- Ga₂Te₅ (space group I4/m), Mo on the Ga site (MoGa), 1 in 8: HSE06 computed energy gap between occupied and unoccupied states 0.578 eV, total magnetic moment per cell 1 μ_B, largest on-site spin moment 0.863 μ_B
- Ga₆N₂P₃As (space group P3m1): TM computed energy gap between occupied and unoccupied states 0.000 eV
- Cd₆S₂Se₃Te (space group P3m1), neutral Cd-site vacancy (VCd) (site 6 of 6), 48-atom cell: MS-PBEl computed energy gap between occupied and unoccupied states 0.000 eV
- Ag₃AsS₄ (space group Pmn2₁): AK13 computed energy gap between occupied and unoccupied states 1.316 eV